reaction Ni(CH2CHCH2)2(g) + 2 SiH3N(CH3)2(g) → NiSi2(s) + CH3CHCH2(g) + 2 HN(CH3)2(g) + CH2CCH2(g) + 2 H2(g); RPBE//rev-vdW-DF2 (remark: this method missed its lab check, putting depositions too far uphill); reaction energy (electronic) -0.71 eV; ΔG_rxn (200 °C, each gas at 1 bar) -2.57 eV; ΔG_rxn (300 °C, each gas at 1 bar) -2.96 eV; ΔG_rxn (400 °C, each gas at 1 bar) -3.34 eV
reaction Co(CH2CHCH2)(CO)3(g) + 3/2 HCHO(g) → Co(s) + 3/2 C2H2(g) + 9/2 CO(g) + 5/2 H2(g); r2SCAN+rVV10//rev-vdW-DF2 (remark: this method missed its lab check, putting depositions too far uphill); reaction energy (electronic) 6.84 eV; ΔG_rxn (200 °C, each gas at 1 bar) 2.15 eV; ΔG_rxn (300 °C, each gas at 1 bar) 1.32 eV; ΔG_rxn (400 °C, each gas at 1 bar) 0.50 eV
reaction 1/2 [RhCl(PF3)2]2(g) + 1/4 CH3OH(g) → Rh(s) + 2 PF3(g) + 1/4 CO(g) + HCl(g); rev-vdW-DF2 (remark: this method missed its lab check, putting depositions too far uphill); reaction energy (electronic) 1.45 eV; ΔG_rxn (200 °C, each gas at 1 bar) -0.65 eV; ΔG_rxn (300 °C, each gas at 1 bar) -1.04 eV; ΔG_rxn (400 °C, each gas at 1 bar) -1.41 eV
the reaction Ru(hfac)2(CO)2(g) + 17 H2(g) → Ru(s) + 6 CO(g) + 6 CH4(g) + 12 HF(g), hfac: hexafluoroacetylacetonate; RPBE//rev-vdW-DF2 (remark: this method missed its lab check, putting depositions too far uphill); reaction energy (electronic) -10.42 eV; ΔG_rxn (200 °C, each gas at 1 bar) -14.87 eV; ΔG_rxn (300 °C, each gas at 1 bar) -16.18 eV; ΔG_rxn (400 °C, each gas at 1 bar) -17.43 eV